DFT results

Within HISS, Y on Hf's site near the interface of monoclinic HfO2(001) on amorphous SiO2 (distance from interface 2 into m-HfO2: 0.9 Å, site bonded to 7 oxygen atoms) (remark: one site in one model; the same calculation in HSE06 missed its lab check) is found to have a trap energy above the monoclinic HfO2 valence band, +1/-1 transition of 2.05 eV.